First-principles data

MgZn2Se3 (P3m1) by DFT (PBE) -> formation enthalpy -0.86 eV per atom
ordered In₀.₅Ga₁.₅O₃ (Cm, #8) by DFT (PBE) (remark: doubtful: it includes the strain energy of another functional's geometry) -> formation enthalpy -1.69 eV per atom
TiGeO₄ (Pnc2, #30) by MACE-MPA-0 (machine-learned potential) -> formation enthalpy -2.44 eV per atom
ZrTa (P3̄m1, #164) by DFT (PBEsol) -> formation enthalpy 0.25 eV per atom